We ran LDA on a bilayer of α-In2Se3-type Ga2Te3 (fourfold side down) on α-In2Se3-type Ga2Te3 (fourfold side up) in AcBbA AcCbA stacking (sites lettered from the bottom, anions in capitals) (remark: not checked against measurements; rough, as the gap is nearly or fully closed; a layer's own planes slip at some shifts, so it may keep its form only by symmetry; a layer's own planes begin to slip between the stable stackings) and found that its energy relative to AcBbA BaAcB stacking is 85.68 meV per unit cell.
When a bilayer of α-In2Se3-type In2Te3 (fourfold side down) on α-In2Se3-type In2Te3 (fourfold side up) with its upper layer shifted 1/6 of the cell's long diagonal from AcBbA AcCbA stacking (sites lettered from the bottom, anions in capitals, AcBbA BaAcB is at 1/3) is calculated with r²SCAN+rVV10 (remark: not checked against measurements), the energy relative to AcBbA BaAcB stacking is 46.99 meV per unit cell and the spacing of the atomic planes bounding the van der Waals gap is 3.536 Å.